First-principles data

A sheet of HfV₂SnS₈ (Pm) (number of layers: 2) was studied in HISS, where its E_vac − E_VBM equals 6.94 eV.
Within LDA, the (1 0 1) facet of scheelite LiLuF₄ (t_film = 9.2 Å) is found to have an E_vac − E_VBM of 8.24 eV.
Within HSE06@PBE, a sheet of gamma-InSe (R3m) (2 layers) is found to have an E_vac − E_VBM of 6.03 eV.
Within r2SCAN, the (112̄0) facet of KCdBiCl₆ (P312) (t_film = 3.5 Å) is found to have an E_vac − E_VBM of 7.29 eV.
The (112̄0) facet of FrYO₂ (P6₃/mmc) (t_film = 8.9 Å) was studied in BEEF-vdW, where its E_vac − E_VBM equals 2.96 eV.
The (1 0 0) facet of TlCu₃S₂ (C2/m) (t_film = 13.3 Å) was studied in PBEsol, where its E_vac − E_VBM equals 4.00 eV.
Within r²SCAN+SOC, the (112̄0) facet of IrF₃ (R3̄c) (t_film = 9.9 Å) is found to have an E_vac − E_VBM of 6.62 eV.
Within HSE12s, a sheet of ZrSeTe is found to have an E_vac − E_VBM of 5.39 eV.
Within HSEsol, the (1 0 0) facet of Mg₂ZnO₃ (Cmc2₁) (t_film = 14.7 Å) is found to have an E_vac − E_VBM of 6.52 eV.
Within r2SCAN, the (0 0 1) facet of PdPS (P2₁3) (t_film = 11.6 Å) is found to have an E_vac − E_VBM of 5.24 eV.
The (112̄0) facet of HgInPSe (R3m) (t_film = 6.3 Å) was studied in PBEsol, where its E_vac − E_VBM equals 5.35 eV.
Within r2SCAN, the (0 0 1) facet of Fe₂GeO₅ (Cmcm) (t_film = 14.2 Å) is found to have an E_vac − E_VBM of 6.46 eV.
The (1 0 0) facet of ZrTaN₃ (Pnma) (t_film = 8.6 Å) was studied in r²SCAN+D3(BJ)-ATM, where its E_vac − E_VBM equals 5.64 eV.
Within HISS, the (112̄0) facet of ScCuOS (R3̄m) (t_film = 7.2 Å) is found to have an E_vac − E_VBM of 5.95 eV.
The (001) surface of GdS2 (P21/c) (7.8 Å film) was studied in PBEsol, where its E_vac − E_VBM equals 5.91 eV.
Within r²SCAN+D3(BJ), a sheet of Ga₈Te₃Se₅ (Cm) (number of layers: 2) (remark: doubtful) is found to have an E_vac − E_VBM of 5.71 eV.